Simulation summary

We ran r2SCAN on r2SCAN+rVV10 geometries on the reaction Si-O + HCl → Si-Cl + H-O of one molecule with one Si-O bond in a-SiO2 with OH:Si = 1:6 (Si36O75H6 cell) (at the bond with the lowest transition state found) (remark: barely checked against measurements; the glass is a bond-switching model; probably about 0.2 eV too low, to judge by coupled cluster on molecules; a higher saddle may lie on the way) and found that its energy barrier relative to the most stable pre-reaction complex at the bond is 1.08 eV.